Computed values

| compound | symmetry | theory | bulk elastic modulus [GPa] |
|---|---|---|---|
| BaPd2As | I41/amd | r2SCAN+rVV10 | 72 |
| MgCdS2 | Pna21 | r²SCAN | 60 |